Crystal & System & Method & Remark & Segregation energy at the most stable site, relative to a substitutional site in bulk RuAl (negative = favorable segregation) [eV] \\
\hline
Ta in place of Ru at the RuAl(110) / TiN(111) (Ti-terminated) coincidence interface & one solute atom per 1.64 nm², matched at 13:21 surface cells, rotated by 11.3°, TiN strained by 1.7% and -1.2% & PBEsol & not checked against measurements; an idealized interface, with no sites tried inside the TiN & 0.05 \\